Computed values

compound, symmetry, system, functional, result, experiment
La2MgAl7, "P-4m2, No. 115", -, r2SCAN+rVV10, crystallographic density Dx 3.76 g/cc; energy relative to competing phases 20 meV atom⁻¹; atomisation energy per atom 4.01 eV per atom; density of states at the Fermi level 0.57 per eV per atom, -
CaLu2O4, Pnma, -, DFT (r2SCAN), crystallographic density Dx 8.20 g/cc; energy relative to competing phases 32 meV atom⁻¹; atomisation energy per atom 6.80 eV per atom, "density = 8.09 g/cm³ (CaFe2O4 type, single crystal, X-ray diffraction)"
As4S5, P21/m, -, r2SCAN+rVV10, crystallographic density Dx 3.36 g/cc; energy relative to competing phases 9 meV atom⁻¹; atomisation energy per atom 3.23 eV per atom, "density = 3.41 g/cm³ (uzonite, from X-ray cell)"
Zn2SeS, "P-4m2, No. 115", spin polarization neglected, DFT (r2SCAN), crystallographic density Dx 4.76 g/cc; atomisation energy per atom 3.01 eV per atom, -
Rb2NaScBr6, "Fm-3m, No. 225", -, r2SCAN+rVV10, crystallographic density Dx 3.71 g/cc; energy relative to competing phases 11 meV atom⁻¹; atomisation energy per atom 3.56 eV per atom, -
TiCrAs2, "P-3m1, No. 164", -, DFT (r2SCAN), crystallographic density Dx 6.06 g/cc; energy relative to competing phases 5 meV atom⁻¹; atomisation energy per atom 4.20 eV per atom; density of states at the Fermi level 0.44 per eV per atom, -
La5CS4, I4/m, -, r2SCAN+rVV10, crystallographic density Dx 5.64 g/cc; energy relative to competing phases 13 meV atom⁻¹; atomisation energy per atom 6.13 eV per atom; density of states at the Fermi level 0.41 per eV per atom, -
Mn5Ni, "Amm2, No. 38", -, DFT (r2SCAN), crystallographic density Dx 6.88 g/cc; energy relative to competing phases 25 meV atom⁻¹; atomisation energy per atom 3.54 eV per atom; density of states at the Fermi level 0.46 per eV per atom, -
Mo3Ir5, "Amm2, No. 38", -, DFT (r2SCAN), crystallographic density Dx 17.82 g/cc; energy relative to competing phases 3 meV atom⁻¹; atomisation energy per atom 6.92 eV per atom; density of states at the Fermi level 0.62 per eV per atom, -
La6CoPb2, "Amm2, No. 38", -, DFT (r2SCAN), crystallographic density Dx 7.56 g/cc; energy relative to competing phases 50 meV atom⁻¹; atomisation energy per atom 4.20 eV per atom; density of states at the Fermi level 0.66 per eV per atom, -
Co13Pd2, P-1, -, DFT (r2SCAN), crystallographic density Dx 9.31 g/cc; energy relative to competing phases 45 meV atom⁻¹; atomisation energy per atom 4.60 eV per atom; density of states at the Fermi level 0.80 per eV per atom, -
wurtzite MgSe, P63mc, -, r2SCAN+rVV10, crystallographic density Dx 3.30 g/cc; energy relative to competing phases 14 meV atom⁻¹; atomisation energy per atom 3.71 eV per atom, MgSe (cubic): density = 4.2 g/cm³; MgSe (phase not stated): cohesive energy = 662 kJ/mol (heats of formation)